First-principles data

compound, space group, system, method, result
Pd3Se2, R3, "P substituting for Se, 1 in 14", r2SCAN+SOC, mean density of states in a window of roughly ±0.4 eV centred on EF 0.401 states/eV per atom
Ca2Ir4ZnGe3, C222, "gallium dopant on a germanium site (5-fold site), site fraction 1/9", r2SCAN+D3(BJ)-ATM, mean density of states in a window of roughly ±0.4 eV centred on EF 0.340 states/eV per atom
B2 PdCu, -, -, OFR2, mean density of states in a window of roughly ±0.4 eV centred on EF 1.079 states/eV per atom
TiNbSn4, I4/mcm, -, r²SCAN, mean density of states in a window of roughly ±0.4 eV centred on EF 0.565 states/eV per atom
Ru2Ni3Al5, Cmmm, -, DFT-LDA, mean density of states in a window of roughly ±0.4 eV centred on EF 0.443 states/eV per atom
Pd4In3, R-3, "aluminum dopant on an indium site, site fraction 1/12", r²SCAN, mean density of states in a window of roughly ±0.4 eV centred on EF 0.349 states/eV per atom
UWB4, Cmmm, "strontium dopant on a uranium site, site fraction 1/4", r2SCAN-L, mean density of states in a window of roughly ±0.4 eV centred on EF 0.476 states/eV per atom; spin polarisation in the vicinity of the Fermi level 32.97 %; largest atomic spin magnetic moment 1.750 μ_B
Mg6ZnGa, Amm2, "indium dopant on a gallium site, site fraction 1/8", r2SCAN+D3(BJ)+SOC, mean density of states in a window of roughly ±0.4 eV centred on EF 0.352 states/eV per atom